We ran r²SCAN on a neutral O interstitial defect in CsLiZrF₆ [No. 149] (cell size N_atoms = 27) and found that its largest host-atom relaxation distance is 1.372 angstrom.

We ran r2SCAN+D3(BJ) on a neutral H interstitial defect in NbVI₆ [No. 162] (cell size N_atoms = 24) and found that its largest host-atom relaxation distance is 0.016 angstrom.

When a neutral As interstitial in Ba2GaAsP [Pmmn] (30-atom cell) is calculated with GGA-PBEsol, the largest host-atom relaxation distance is 0.123 angstrom.

We ran r²SCAN on a neutral Zn vacancy (site 2 of 3) in Sr5Zn6 [Cmmm] (33-atom cell) and found that its largest host-atom relaxation distance is 0.201 angstrom.

When neutral interstitial Se in Hf₃Zr₂S₉Se [No. 156] (cell size N_atoms = 45) is calculated with r2SCAN+D3(BJ), the largest host-atom relaxation distance is 1.089 angstrom.

When a neutral Cr-on-Y antisite in Y₂Cr₂CSi₂ [No. 12] (cell size N_atoms = 28) is calculated with r²SCAN (remark: doubtful), the largest host-atom relaxation distance is 0.083 angstrom.

When a neutral Cu interstitial defect in strontium stannate [No. 11] (cell size N_atoms = 30) is calculated with r²SCAN, the largest host-atom relaxation distance is 0.295 angstrom.

We ran r²SCAN on a neutral Sn vacancy in Y2SnC [R-3m] (28-atom cell) and found that its largest host-atom relaxation distance is 0.288 angstrom.